Simulation summary

With r2SCAN+rVV10, we obtain for FeGeS2 [Pnma, No. 62] a calculated minimum direct band gap of 0.55 eV.
Calculations on TeS5 [C2, No. 5] with r2SCAN+rVV10 yield a formation energy per atom of 0.05 eV atom⁻¹.
Calculations on ordered Hg0.4Cd0.6Se [P3m1, No. 156] with r2SCAN+rVV10 yield a formation energy per atom of -0.53 eV atom⁻¹.
With r2SCAN meta-GGA, we obtain for ScF3 [P-62c, No. 190] an ε_∞ (r2SCAN) of 1.99.